Formula	Space group	Case	Theory	Remark	r_min(F–Ti), charge state q = +1 [Å]
rutile titanium(IV) oxide	No. 136	F interstitial	HSE06	the guest may have taken a host atom's site	2.10